Computed values

Formula; Space group; Method; Binding energy per atom relative to free atoms (SOC included) [eV per atom]
Ta4S9Cl8; I4mm; r2SCAN+rVV10; 4.47
C14H14B2N2O12Pt; P-1; r2SCAN+rVV10; 5.18
LiZrPtAl; No. 216; r2SCAN meta-GGA; 4.94
K₂PtF₆; No. 164; r2SCAN meta-GGA; 3.75
KCaIrH₆; No. 216; r2SCAN meta-GGA; 3.19